Calculated properties

r2SCAN predicts that K4Nb2Si8O23 (No. 2) has an elastic constant (C44) of 34.0 GPa, an elastic constant (C55) of 31.7 GPa, an elastic constant (C66) of 38.8 GPa, an elastic constant (C14) of 3.0 GPa, an elastic constant (C15) of 0.0 GPa and an elastic constant (C16) of -8.6 GPa.